- bare TiN(100) slab, reaction pyrrole → C4H4N* + H* (by C-H scission, with the H going to the surface's N), 1.16 nm² cell: r²SCAN+rVV10 (remark: its electronic state is in doubt) newly formed H-N bond length in the product 1.04 angstrom